optPBE-vdW run on ordered In0.75Al0.25Sb (space group C2/c) finished: density of states within about 0.4 eV of the Fermi level = 0.542 states/eV per atom
PBEsol run on Bi2MgO6 (space group C2/m) finished: volume = 12.0 Å³/atom
G0W0+BSE run on Al2Ba2O5 (space group Immm) finished: binding energy of the lowest direct exciton = 0.994 eV, refractive index at 589 nm with excitons = 1.677
PBEsol run on Co8Fe (space group I4/mmm) finished: density of states within about 0.2 eV of the Fermi level = 1.053 states/eV per atom, spin polarisation near the Fermi level = -69.30 %, largest spin moment on one atom = 2.542 μB
mTASK run on H3PO4 (space group Cm), 1 GPa (remark: doubtful) finished: hole mass (harmonic mean over directions) = 3.532 m_e
PBEsol run on Au2SrGeS2Se2 (space group C2) finished: volume = 24.7 Å³/atom
PET-OMat-S (machine-learned potential) run on Ba4Se3 (space group R-3m) finished: bulk modulus = 24 GPa
evGW@r²SCAN run on InKP2S7 (space group C2) finished: calculated smallest direct gap = 4.146 eV
LDA run on ZnSiPBi (space group Cc) finished: calculated band gap = 0.46 eV
r2SCAN run on RhGe2 (space group Fm-3m) finished: elastic constant C44 = 21.83 GPa, Poisson's ratio (Hill average) = 0.436, longitudinal speed of sound in a polycrystal = 4.511 km/s
r2SCAN run on ordered InP0.2As0.6Sb0.2 (space group Imm2) finished: shear modulus (Hill average) = 27.73 GPa, Young's modulus (Hill average) = 71.38 GPa, Poisson's ratio (Hill average) = 0.287, Vickers hardness (empirical estimate) = 4.188 GPa, longitudinal speed of sound in a polycrystal = 4.140 km/s, transverse speed of sound in a polycrystal = 2.263 km/s
HSE06 run on AlIr6Zn5 (space group Immm), uniaxially strained by -1% along [100] finished: calculated band gap = 0.00 eV